1. OH-covered β-Ga2O3(010) (terminal hydroxyl density 5.8 nm⁻², bridging hydroxyl density 5.8 nm⁻²), O atom (in C4H10GaO3; bonded to C and O) of the adsorbed product of the step O-GaEt2* + O3 → O-GaEt(CH2CH2-OOOH)* (earlier: GaEt3 binds at O-H and loses Et as C2H6), adsorbed at an areal density of 0.73/nm²: r2SCAN ΔSCF on r2SCAN+rVV10 geometries (remark: not checked against measurements; the product may have lower forms; less sure, as electrons probably drifted into a level that the hole pulls down) O 1s BE shift (reference: O attached to O in O3 vapor) -3.19 eV, final-state part of ΔBE(O 1s) vs. O bonded to O in O3(g) -2.29 eV